Calculated properties

formula  case  theory  remark  result
low-density non-crystalline InGaZnO4 (mass density 5.24 g/cm³)  Ga atom (neighbours O at 1.89, 1.89, 1.97 and 2.01 Å; H at 1.62 Å; nearest metal Zn at 2.93 Å; 1.62 Å from the defect) at interstitial H (charge -1; as H on metal; nearest metals Ga at 1.6 Å, Zn at 2.4 Å, Zn at 2.4 Å, Zn at 2.8 Å and In at 3.0 Å)  DFT (r2SCAN)  such values missed their lab check; a learned potential made the glass; usually not the lowest form at this charge  quadrupole coupling C_Q of ⁷¹Ga -22.2 MHz; field-gradient asymmetry η 0.61
glassy Ga2O3  Ga atom (bonded to 4 O at 1.80 to 1.85 Å), non-defective cell, melt-quench realization 2  HSE06 on r2SCAN geometries  such values missed their lab check; a learned potential made the glass  quadrupole coupling C_Q of ⁷¹Ga 20.3 MHz
amorphous 1:2:1 indium-gallium-zinc oxide  Ga atom (bonded to 5 O; 3.45 Å from the defect) at an O vacancy (charge 0; the missing O was bonded to 1 In and 2 Ga; nearest metals Ga at 1.4 Å, In at 1.7 Å, Ga at 2.9 Å, Zn at 3.3 Å and Ga at 3.4 Å)  DFT (r2SCAN)  such values missed their lab check; a learned potential made the glass  quadrupole coupling C_Q of ⁷¹Ga 9.0 MHz; field-gradient asymmetry η 0.77
amorphous 1:1:2 indium-gallium-zinc oxide  Ga atom (neighbours O at 1.82, 1.83, 1.85 and 1.91 Å; nearest metal Ga at 2.91 Å; 2.4 Å from the defect) at interstitial H (charge +1; as a hydroxyl; nearest metals Ga at 2.4 Å, Ga at 2.6 Å, In at 2.8 Å, Zn at 3.1 Å and In at 3.3 Å)  HSE06 on r2SCAN geometries  such values missed their lab check; a learned potential made the glass  quadrupole coupling C_Q of ⁷¹Ga 18.1 MHz; field-gradient asymmetry η 0.07